Calculated properties

Crystal	Space group	System	Functional	Result
Ba1 Ge6 K1	P-6m2	wavelength: 633, thickness: 10	r2SCAN+rVV10, for the best-conducting or the mean polarisation	lowest plasmon energy (best-conducting or mean polarization) 12.17 eV
Th2IrGe2	C2/m	-	r2SCAN	density 11.34 g/cm³; ΔE vs. competing phases 20 meV/atom; cohesive energy of the solid 6.28 eV/atom; Fermi-level density of states 0.51 per eV per atom